Computed values

[DFT (r2SCAN)] tetragonal NiRu₄Y₅ [P4/mmm]: formation energy = -0.34 eV/atom
[r2SCAN+D3(BJ)] monoclinic F₆PdTa [C2/m]: formation energy = -2.69 eV/atom
[optB88-vdW] monoclinic ordered MoSe₁.₅Te₀.₅ [C2/m]: formation energy = -0.52 eV/atom
[DFT (r2SCAN)] Ca2V2O7 [C2/m]: formation energy = -3.02 eV/atom [measured: Ca2V2O7 (P-1): formation enthalpy -3088.6 kJ/mol (298 K)]
[DFT (LDA)] CuHg2AlSe4 [I-4]: formation energy = -0.42 eV/atom
[DFT (r2SCAN)] monoclinic Al₄SSe₂Te₃ [Cm]: formation energy = -0.77 eV/atom
[DFT (r2SCAN)] trigonal HgTe₃Zn₂ [P3m1]: formation energy = -0.42 eV/atom
[DFT-PBEsol] KAuI4 [P21/c]: formation energy = -0.74 eV/atom